| Crystal | Symmetry | System | Method | Remark | Result |
|---|---|---|---|---|---|
| α-alumina | - | interstitial C atom, net spin 0 μB at charge 0 and 1 μB at charge -1 | DD-r2SCAN + one-dimensional multiphonon theory with HSE06 coupling | a lower electronic state was found; depends on where the coupling is taken; such values missed their lab check badly, and real capture can be far faster | direct multiphonon electron capture cross-section at 300 K, charge state 0 7.1e-23 cm² |
| gaseous ZrCl4(CO)⁻ | - | doublet, anion of: carbonyltetrachlorozirconium | ωB97X-D3(BJ) | - | largest angle subtended at Zr by two Cl atoms 143 degrees |
| isolated system of one neutral ruthenium atom and one neutral tin atom | - | lowest electronic state found, relative to the separate atoms | scalar-relativistic CCSD(T) | not checked against measurements | interatomic potential at 1 Å 244.3 eV; interatomic potential at 1.1 Å 159.9 eV; interatomic potential at 1.2 Å 104.5 eV; interatomic potential at 1.3 Å 67.79 eV; interatomic potential at 1.4 Å 43.32 eV; interatomic potential at 1.5 Å 28.05 eV |
| t-HfO2 (112) slab in vacuum (P42/nmc, 8 cation layers) | - | indexed on a 3.6 × 3.6 × 5.2 Å cell, with 1 NH3 taken up on each face per 36 Å² cell | r2SCAN+rVV10 | not checked against measurements; it may have no barrier to the lower form; only metastable | surface relaxation of the metal-layer spacing d_1,2 compared with the bulk crystal (first layer outermost, mean of both surfaces) -8.4 %; surface relaxation of the metal-layer spacing d_2,3 compared with the bulk crystal (first layer outermost, mean of both surfaces) 4.0 %; surface relaxation of the metal-layer spacing d_3,4 compared with the bulk crystal (first layer outermost, mean of both surfaces) 0.2 %; surface relaxation of the metal-layer spacing d_4,5 compared with the bulk crystal (first layer outermost, mean of both surfaces) 0.1 % |
| W on S's site beside a vacancy of S across the layer in free-standing monolayer 2H-WS2 | - | - | dielectric-dependent range-separated hybrid r2SCAN | such values missed their lab check | transition level ε(+/2+) measured from the VBM -0.17 eV; transition level ε(+/2+) measured down from the CBM 3.10 eV; ε(+2/+1) − E_vac -6.60 eV; transition level ε(0/+) measured from the VBM 0.91 eV; transition level ε(0/+) measured down from the CBM 2.02 eV; ε(+1/0) − E_vac -5.53 eV |
| bare Ru(0001) | - | ordered monolayer of the carboxylic acid C12H24O2 (R-COOH → RCOO* + ½ H2, R = undecyl), 4.54 molecules per nm², 2 per cell | rev-vdW-DF2 | this kind of calculation missed its lab check; such tilts were far too large | mean polar angle of the tail axes w.r.t. the surface normal 40 degrees |
| the gas-phase ligand exchange Ru(C2H5)Cp(CO)2 + AlCl3 → Ru(C2H5)Cl(CO)2 + AlCpCl2 | - | - | ωB97X-D3(BJ) | - | TS entropy at 298 K and 1 bar relative to separated reactants (singlet pathway, step 1 of 2) -186.0 J/(mol K); zero-point correction to the barrier measured from the separated reactants for step 1 of 2 on the singlet pathway 0.0 kJ/mol |
| the gas-phase dissociative ionization e⁻ + i-C3F7CN → (CF3)2CCN + F⁺ + 2 e⁻ | - | parent molecule: heptafluoroisobutyronitrile | ωB97M-V//ωB97X-D3(BJ) | - | Eth (thermochemical, 0 K) 21.59 eV |
| amorphous In-Zn-O with In:Zn = 1:1 | - | O atom (bonded to 3 In and 1 Zn; 2.43 Å from the defect) at an O vacancy holding one H (charge -1; as H on metal; the missing O was bonded to 3 In and 1 Zn; nearest metals In at 1.7 Å, In at 2.3 Å, In at 2.5 Å, In at 2.5 Å and Zn at 3.5 Å) | HSE06 on r2SCAN geometries | such values missed their lab check; a learned potential made the glass; it may ionize in a larger cell; metals trap two of the electrons, and in HSE06 such forms are almost never as stable as charge +1 | oxygen-17 quadrupolar coupling C_Q -1.48 MHz |
| free-standing GaSe monolayer with Se at the Ga site | - | - | HSE06 | such sites, shapes and spins missed their lab check | spin magnetic moment per supercell, charge state +1 0.0 μ_B; spin magnetic moment per supercell, charge state 0 1 μ_B; spin magnetic moment per supercell, charge state -1 0.0 μ_B; spin magnetic moment per supercell, charge state -2 1 μ_B |
| layered hexagonal (held flat) GaN with In on 25% of the cation sites | - | stress-free, one quasi-random Ga36In12N48 cell | HSE06 on r2SCAN+rVV10 geometries | this method missed its lab check | calculated VBM–CBM gap (counting any defect levels) 2.09 eV |
| pentatitanium trisilicide (Ti5Si3) | P63/mcm | interstitial O atom, most stable site, O next to 6 Ti, O taken from O2 gas | RPBE on rescaled r2SCAN geometries | not checked against measurements | solution energy E_sol excluding zero-point energy -4.84 eV; solution energy with zero-point vibrational energy (ZPVE) evaluated at the r2SCAN level -4.82 eV |
| unsupported 6-cation-layer (100) slab cleaved from ferroelectric o-ZrO2 (Pca21) | - | polar axis c, 1×2 cell, bare, doped with 1 Ti for Zr per 51 Å² cell, dopants in the outermost cation layer | r2SCAN+rVV10 | not checked against measurements | doping reaction energy (reactant: rutile TiO2, by-product: monoclinic ZrO2) -0.543 eV per Ti; change in vacuum-level discontinuity on dopant incorporation (surface near the dopants minus remote surface) 0.85 eV |
| a shorted capacitor of wurtzite Al0.67Sc0.33N (0001) between Pt(111) electrodes | - | 8 cation planes thick, ordered alloy with zigzag chains of the rarer cation, fcc Pt strained to fit the film, abrupt single-domain model | PBEsol in Quantum ESPRESSO on r2SCAN+rVV10 geometries | not checked against measurements | out-of-plane electric field in the film (negative when opposite to the polarization) 1.9 MV/cm |
| the reaction [RuCl2(CO)3]2(g) + 13 SiH2Cl2(g) → Ru2Si3(s) + 10 SiHCl3(g) + 6 CO(g) + 8 H2(g) | - | - | CCSD(T) with measured sublimation enthalpies and rev-vdW-DF2's formation energy of the solid | - | ΔHr at 298 K -3.20 eV |
| gas-phase dissociative ionization e⁻ + IrCp(CO)(OH2) → IrCp(OH2) + CO⁺ + 2 e⁻ | - | - | B2GP-PLYP-D3(BJ)//ωB97X-D3(BJ) | not checked against measurements; a ground state's spin is unsure | Eth (thermochemical, 0 K) 17.19 eV |